formula; space group; theory; remark; excess enthalpy over a mechanical mixture of Imma In2BiS4 and Imma In2BiSe4 [meV per atom]
In2BiSe3S; C2/m; DFT (PBEsol); doubtful: the cell and its end members may not have kept one structure; 4.529